Compound; Space group; Case; Functional; Strain energy [meV per atom]; Longitudinal stress in uniaxial tension (+) or compression (−) [GPa]
vacancy-ordered double perovskite Rb2SeBr6; Fm-3m; +2.4% uniaxial strain along [111]; PBEsol; 1.114; 0.484